Computed values

compound  space group  functional  result
CuAu-ordered Ga2SbAs  P-4m2  Boltzmann equation in r2SCAN+rVV10  r2SCAN BTE coherent share of κ$_{lat}$ at 300 K 0.00 %; anisotropy factor κ$_{lat}$(max)/κ$_{lat}$(min) at T = 300 K from the BTE with the r2SCAN meta-GGA 1.16; lattice thermal conductivity along the least conductive direction at 300 K (BTE, r2SCAN) 24.40 W m⁻¹ K⁻¹; r2SCAN Boltzmann-equation mean phonon linewidth relative to frequency at 300 K 0.60 %; r²SCAN+rVV10 κ$_l$,avg at T = 300 K 27.0 W m⁻¹ K⁻¹
In$_2$SiO$_5$  Pnnm, no. 58  Boltzmann equation in r2SCAN  r2SCAN BTE coherent share of κ$_{lat}$ at 300 K 4.38 %; anisotropy factor κ$_{lat}$(max)/κ$_{lat}$(min) at T = 300 K from the BTE with the r2SCAN meta-GGA 1.58; lattice thermal conductivity along the least conductive direction at 300 K (BTE, r2SCAN) 4.67 W m⁻¹ K⁻¹; r2SCAN Boltzmann-equation mean phonon linewidth relative to frequency at 300 K 1.62 %; r2SCAN direction-averaged lattice thermal conductivity κ$_L$ at 300 K 6.38 W m⁻¹ K⁻¹
Mg$_2$PbSiAs$_4$  I$\bar{4}$, no. 82  Boltzmann equation in r2SCAN+rVV10  r2SCAN BTE coherent share of κ$_{lat}$ at 300 K 0.64 %; anisotropy factor κ$_{lat}$(max)/κ$_{lat}$(min) at T = 300 K from the BTE with the r2SCAN meta-GGA 1.17; lattice thermal conductivity along the least conductive direction at 300 K (BTE, r2SCAN) 7.48 W m⁻¹ K⁻¹; r2SCAN Boltzmann-equation mean phonon linewidth relative to frequency at 300 K 0.79 %; r²SCAN+rVV10 κ$_l$,avg at T = 300 K 8.3 W m⁻¹ K⁻¹
RhNbO4  C2/m  Boltzmann equation in r2SCAN  r2SCAN BTE coherent share of κ$_{lat}$ at 300 K 1.29 %; anisotropy factor κ$_{lat}$(max)/κ$_{lat}$(min) at T = 300 K from the BTE with the r2SCAN meta-GGA 1.52; lattice thermal conductivity along the least conductive direction at 300 K (r2SCAN) 18.2 W m⁻¹ K⁻¹; r2SCAN Boltzmann-equation mean phonon linewidth relative to frequency at 300 K 0.90 %; BTE-calculated mean phonon thermal conductivity κ$_{ph}$ at 300 K using the r²SCAN functional 21.71 W m⁻¹ K⁻¹